r²SCAN+rVV10 predicts that a (001)-oriented orthorhombic LiSrBi surface (Pnma) (outermost layer Li, subsurface Bi) has a tensile surface stress averaged over directions of 0.6 N/m.

DFT-r2SCAN gives a (11-1)-oriented lanarkite-type Pb2MoO5 surface (outermost layer Pb, subsurface O) a tensile surface stress averaged over directions of 0.2 N/m.

DFT-r2SCAN predicts that the (010) surface of BaF4 (P21/m) (ending in BaF4 over BaF4) has a filled surface states above valence top of 0.42 eV and a tensile surface stress averaged over directions of 0.7 N/m.

r²SCAN+rVV10 predicts that the (100) surface of cubic K3Sb (Fm-3m) (ending in half a plane of K over KSb, from the bulk band edges) has an ionization potential of 2.03 eV. In experiments on K3Sb (phase not stated), the ionisation energy is 2.6 eV (film, effective photoemission threshold of photocathode).

r²SCAN with HSE06 band edges predicts that an Er vacancy in monoclinic NaErO2 (C2/c) (4e site at (0, 0.31, 0.25), most favorable growth conditions for the defect) (remark: further charges may be stable) has a formation energy with Fermi level at valence band top (charge -3) of 9.30 eV.

DFT-r2SCAN predicts that a neutral O vacancy in monoclinic Ba3B6O11F2 (P21) (2a site (0.18, 0.76, 0.62), O-rich conditions) has a formation energy of 6.25 eV.

DFT-HSE06 predicts that Sc(SeH)Se (Pmn21) has a computed layer band gap of 1.75 eV.

DFT-HSE06 predicts that a Se vacancy in monoclinic La4N2Se3 (C2/c) (Wyckoff position 4e at (0, 0.4, 0.25)) (remark: further charges may be stable) has a transition level above valence band (+2/+1) of 1.72 eV and a transition level below conduction band (+2/+1) of 0.67 eV.